Calculated properties

Formula  System  Functional  Remark  Isotropic ²⁹Si hyperfine parameter A_iso [MHz]  A_dip(²⁹Si) (A∥ = A_iso + 2A_dip) [MHz]
diamond cubic Si  pair made of a substitutional Al impurity and a Cr interstitial, charge +1, spin 2, about Cs symmetry, nucleus: Si with 3 Si at 2.35 to 2.37 Å, 1 Al at 2.55 Å and 1 Cr at 2.65 Å, 2.65 Å from the atom with the most spin, mean of 2 alike  r2SCAN on HSE06 geometries  the isotropic part lacks core polarization  6.92  2.38